| Formula | Space group | System | Theory | Remark | Result |
|---|---|---|---|---|---|
| CaO<sub>3</sub>Pd | No. 182 | - | hybrid DFT (HSE06) | - | a 5.438 Å; lattice parameter c 5.272 Å; calculated density 4.783 g/cm³; average nearest-neighbor distance ⟨d<sub>NN</sub>⟩ 2.071 Å; mean separation ⟨d⟩ between palladium and its 6 closest neighbors 1.992 Å |
| C<sub>4</sub>Mo<sub>3</sub>NbTi<sub>4</sub> | No. 160 | neutral molybdenum antisite on the titanium site (site 1 of 2), 24-site supercell, all Δμ = 0 relative to the elemental phases | PET-OMAD-S (machine-learned potential) | - | formation energy 1.09 eV |
| InAsO<sub>4</sub> (indium arsenate) | No. 141 | - | MACE-MPA-0+D3(BJ) (machine-learned potential) | - | V/N 12.5 Å³/atom |
| CoFe<sub>6</sub>Ni<sub>5</sub>Pt<sub>2</sub> | No. 38 | - | EAM (force field) | - | K<sub>0</sub> 173 GPa |
| Br<sub>6</sub>CrLiRb<sub>2</sub> | No. 164 | - | hybrid DFT (HSE06) | - | a 7.485 Å; lattice parameter c 6.487 Å; calculated density 3.742 g/cm³; average nearest-neighbor distance ⟨d<sub>NN</sub>⟩ 2.763 Å; min. internuclear distance 2.520 Å |
| B19 MoRh | Pmma | (100) surface, 6.6 Å film | HSE03 | - | average DOS within approximately ±0.2 eV of the Fermi level 0.937 states/eV per atom |
| M'-yttrium tantalate | - | silver substitutional on tantalum, on 1 of 4 sublattice sites | hybrid DFT (HSE06) | - | substitution energy E<sub>sub</sub> 14.66 eV |
| Pt3Al | I4/mcm | Ag substituting for Al, 1 in 8 | hybrid DFT (HSE06) | - | average DOS within approximately ±0.4 eV of the Fermi level 0.527 states/eV per atom |
| Nb<sub>3</sub>NiS<sub>6</sub> | No. 182 | gallium substitutional on nickel, on 1 of 4 sublattice sites | DFT (r2SCAN) | - | average DOS within approximately ±0.4 eV of the Fermi level 0.337 states/eV per atom; spin polarization P close to the Fermi level 5.63 %; net spin magnetic moment per cell 5.147 μ_B; maximum atom-resolved spin moment 1.216 μ_B |
| Cl<sub>2</sub>PtTe | No. 2 | - | N12-SX | - | computed band-gap energy 1.81 eV |
| ordered CaCuAs<sub>0.5</sub>Sb<sub>0.5</sub> | No. 187 | (11-20) surface, t<sub>film</sub> = 6.4 Å | DFT (r2SCAN) | - | electron affinity χ 3.66 eV |
| AlLaNi | No. 14 | tin substitutional on aluminum, on 1 of 8 sublattice sites | hybrid DFT (HSE06) | doubtful: it includes the strain energy of another functional's geometry | substitution energy E<sub>sub</sub> -0.38 eV |